Calculated properties

crystal; space group; system; theory; result; expt.
Bi1 Ga1 Pd2 Ti2 (110); I4̄2d; d_slab = 8.6 Å; HSE03; calculated minimum direct band gap 0.272 eV; -
Ca1 Cl3 Rb1 (112̄0); R3c; d_slab = 7.5 Å; PBEsol+D3; calculated minimum direct band gap 5.152 eV; -
ScAsSe; Pnma; (001) surface, 4.5 Å film; DFT-LDA; calculated minimum direct band gap 0.570 eV; -
Si; P21/m; (010) surface, 9.6 Å film, hydrogen-capped; HSE; "calculated minimum direct band gap 2.372 eV; excess energy per unit surface area vs. the bulk and free H₂ molecules 0.064 J/m^2"; bulk Si (diamond, Fd-3m): smallest direct gap 3.35 eV (0 K, at zone centre)